Calculated properties

At the r²SCAN+rVV10 shifted to the HSE06 gap level, RbDySnCl6 [P312, no. 149] (remark: 4f levels left out) shows a direct-transition absorption onset at α = 1 × 10⁴ cm⁻¹ of 4.84 eV, a calculated E_onset − Eg of 0.05 eV, a direct-transition absorption onset at α = 10 × 10⁴ cm⁻¹ of 4.91 eV, an optical absorption coefficient for vertical transitions at a wavelength of 589 nm of 0.00 per μm and a limiting efficiency of a 0.5-micrometre-thick solar cell based on the direct absorption spectrum of 0.0 %. According to r²SCAN shifted to the HSE06 gap, BaLaBS4 [P21/m, no. 11] has a direct-transition absorption onset at α = 1 × 10⁴ cm⁻¹ of 3.49 eV, a calculated E_onset − Eg of 0.38 eV, a direct-transition absorption onset at α = 10 × 10⁴ cm⁻¹ of 4.00 eV, an optical absorption coefficient for vertical transitions at a wavelength of 589 nm of 0.00 per μm and a limiting efficiency of a 0.5-micrometre-thick solar cell based on the direct absorption spectrum of 1.4 %.